Simulation summary

[DD-r2SCANH with spin-orbit coupling] potassium strontium vanadate (Pnma): calculated band gap = 7.21 eV